First-principles data

r²SCAN with HSE06 band edges run on ReRh on amorphous SiO2 (remark: a learned potential made the glass; doubtful) finished: barrier height Φ_Bp = 4.886 eV